DFT results

amorphous Si3N4 with 4.3 NH2 and 4.3 NH per nm², reaction [C2H3O2]* + MoOF4 → F* + [C2H3O2]MoOF3 at a full inhibitor layer of acetic acid (bound by AcOH + NH2* → C2H3O2* + NH3; 4.3 per nm²), 1.16 nm² cell; r2SCAN+rVV10 (remark: an unconfirmed saddle; one patch of a glass that a learned potential made; the slab has a lower form); Bader charge of the reacting Si atom at the transition state: 3.27 e; Bader charge of the reacting O atom at the transition state: -1.23 e; Bader charge of the reacting Mo atom at the transition state: 2.82 e; Bader charge of the reacting F atom at the transition state: -0.88 e
amorphous SiO₂ functionalized with Si-CH₃ at 4.1 groups per nm², etch step (*O)2Si(CH3)2 + HF(g) → (*O)2SiF(CH3) + CH4(g) (HF replacing CH3), cleavage of the 1.84 Å bond of the Si initially coordinated by O at 1.64 and 1.65 Å and C at 1.84 and 1.85 Å, cell area 1.45 nm²; r2SCAN+rVV10 (remark: one patch of a glass that a learned potential made; one site of one small amorphous model; charges from the smooth valence density); Bader charge of the reacting Si atom at the transition state: 3.05 e; Bader charge of the reacting C atom at the transition state: -0.66 e; Bader charge of the reacting F atom at the transition state: -0.80 e; Bader charge of the reacting H atom at the transition state: 0.41 e
amorphous Al2O3 with 7.2 OH per nm², reaction O-[C4H12NSi]* + MoO2Br2 → O-MoOBr2(O[C4H12NSi])* at a full inhibitor layer of bis(dimethylamino)dimethylsilane (bound by SiMe2(NMe2)2 + H* → SiC4H12N* + C2H7N; 1.8 per nm²), less one molecule per cell,, 1.11 nm² cell; r2SCAN+rVV10 (remark: an unconfirmed saddle; one patch of a glass that a learned potential made; other bonds change too; the slab has a lower form); Bader charge of the reacting Si atom at the transition state: 3.08 e; Bader charge of the reacting Mo atom at the transition state: 2.48 e
H-terminated 4H-SiC(112̄0), reaction CH3(g) + H* → CH4(g) (abstraction by a radical) at a surface Si atom, surface cell area 1.07 nm²; r2SCAN+rVV10; Bader charge of the reacting Si atom at the transition state: 2.72 e; Bader charge of the reacting H atom at the transition state: -0.51 e; Bader charge of the reacting C atom at the transition state: -0.11 e
bare Mo(110) surface, reaction SiMe2(NMe2)2 → SiMe2(NMe2)* + NMe2* (SiMe2(NMe2)2 = bis(dimethylamino)dimethylsilane), 1.12 nm² surface unit cell; r2SCAN+rVV10 (remark: crowded by its periodic images); Bader charge of the reacting Si atom at the transition state: 2.01 e; Bader charge of the reacting N atom at the transition state: -1.20 e